First-principles data

Within RPA+rSE@PBEsol//r²SCAN+rVV10, HCl on H-terminated Si0.5Ge0.5(100)-(2×1), with one H per dimer atom (not dissociated, surface concentration 0.82E14 cm-2) (remark: not checked against measurements; one random arrangement of the alloy) is found to have an electronic adsorption energy ΔE_ads, exothermic negative of -0.20 eV.
acetylacetone (enol) adsorbed on Ru(0001), with a full layer of H in fcc hollows (coverage 0.99 per nm², intact) was studied in vdW-DF2 (remark: not checked against measurements), where its electronic adsorption energy ΔE_ads, exothermic negative equals -0.53 eV.
Within r²SCAN+rVV10//rev-vdW-DF2, MoH2Cp2 adsorbed on Si-terminated hexagonal MoSi2(10-11) (remark: the same calculation in rev-vdW-DF2 missed its lab check) is found to have an adsorbate binding energy (negative = attractive) of -1.33 eV and a formation energy with Mo(s), CH4(g) and H2(g) as reference states of 11.84 eV.
Within ωB97M-V//r²SCAN+rVV10, C2H4 on β-Si3N4(0001) with 6.0 F and 6.0 NH per nm² (not dissociated, surface concentration 0.67E14 cm-2) (remark: not checked against measurements) is found to have an electronic adsorption energy ΔE_ads, exothermic negative of -0.28 eV.
CF3COOH adsorbed on α-cristobalite SiO2(101) with 2.4 –OSi(CH3)3 and 2.4 –OH per nm² (not dissociated, surface concentration 0.61E14 cm-2) was studied in r²SCAN+rVV10 (remark: not checked against measurements; distant slab atoms move, so it may depend on the cell's size; one of several forms of this termination; at best metastable, as a reacted form is lower in r2SCAN+rVV10), where its electronic adsorption energy ΔE_ads, exothermic negative equals -0.88 eV.
Within RPBE//rev-vdW-DF2, cyclo-C(CH2CH3)CH2CH2CHCHCH_ads at the Mo(110) surface (remark: the same calculation in rev-vdW-DF2 missed its lab check) is found to have an adsorbate binding energy (negative = attractive) of -0.65 eV and a formation energy ΔEf with respect to gaseous CH4 and H2 of 8.05 eV.
CHF3/m-HfO2(-111) (clean surface) (not dissociated, surface concentration 0.76E14 cm-2) was studied in ωB97M-V//r²SCAN+rVV10 (remark: not checked against measurements), where its electronic adsorption energy ΔE_ads, exothermic negative equals -0.77 eV.
the GeF4 adsorption complex on clean Cu(111) (not dissociated, surface concentration 1.14E14 cm-2) was studied in rev-vdW-DF2 (remark: the same calculation in r2SCAN+rVV10 missed its lab check; at best metastable, as a reacted form is lower in r2SCAN+rVV10), where its electronic adsorption energy ΔE_ads, exothermic negative equals -0.88 eV.
SbI3 adsorbed on hydroxylated α-Al2O3(0001), with 15.3 bridging OH per nm² (coverage 0.73 per nm², intact) was studied in RPBE-D3//r²SCAN+rVV10 (remark: not checked against measurements), where its electronic adsorption energy ΔE_ads, exothermic negative equals -1.33 eV.
Within rev-vdW-DF2//r²SCAN+rVV10, SiH2I2 on a fluorinated β-Ga2O3(010) slab with 2.9 terminal and 8.7 bridging F per square nanometre (not dissociated, surface concentration 0.73E14 cm-2) (remark: not checked against measurements; the surface is metastable, as it has a lower form; at best metastable, as a reacted form is lower in r2SCAN+rVV10) is found to have an electronic adsorption energy ΔE_ads, exothermic negative of -0.93 eV.
H2 on pristine cubic (bixbyite) Y2O3(111) (not dissociated, surface concentration 0.52E14 cm-2) was studied in rev-vdW-DF2//r²SCAN+rVV10, where its electronic adsorption energy ΔE_ads, exothermic negative equals -0.14 eV.
Within RPA+rSE@PBEsol//r²SCAN+rVV10, NH3 adsorbed on Si(111)-(1×1)-Cl with monolayer Cl termination of the top Si atoms (not dissociated, surface concentration 0.87E14 cm-2) (remark: not checked against measurements) is found to have an electronic adsorption energy ΔE_ads, exothermic negative of -0.13 eV.
Si(OEt)4 adsorbed on TiN(111), with a full layer of O in the places of the next N, and H on one O in three (not dissociated, surface concentration 0.62E14 cm-2) was studied in rev-vdW-DF2 (remark: not checked against measurements; an idealized termination), where its electronic adsorption energy ΔE_ads, exothermic negative equals -1.13 eV.
Within ωB97M-V//r²SCAN+rVV10, SO2/m-ZrO2(-111) (clean surface) (not dissociated, surface concentration 0.75E14 cm-2) (remark: not checked against measurements) is found to have an electronic adsorption energy ΔE_ads, exothermic negative of -2.49 eV.
SiH3Cl adsorbed on Si-terminated CoSi2(111) precovered with 16.1 Si per nm² (1.12 nm² cell) was studied in RPBE//rev-vdW-DF2 (remark: the same calculation in rev-vdW-DF2 missed its lab check on clean surfaces), where its adsorbate binding energy (negative = attractive) equals 0.15 eV and its change in adsorption energy relative to the clean surface (positive = weaker binding) equals 0.01 eV.
HNMe2 adsorbed on bare anatase TiO2(101) (not dissociated, surface concentration 0.86E14 cm-2) was studied in RPBE-D3//r²SCAN+rVV10, where its electronic adsorption energy ΔE_ads, exothermic negative equals -1.36 eV.
CF3 adsorbed on Ir(111), with a quarter layer of O in fcc hollows (2×2) (coverage 0.98 per nm², intact) was studied in vdW-DF2 (remark: not checked against measurements; a bond of the surface opens), where its electronic adsorption energy ΔE_ads, exothermic negative equals -2.05 eV.
Within rev-vdW-DF2, SiHF3 adsorbed on the Si-terminated (112) surface of tetragonal WSi2 (remark: this method missed its lab check) is found to have an adsorbate binding energy (negative = attractive) of -0.23 eV and a formation energy (gas-phase references: HF, SiH4, H2) of -4.14 eV.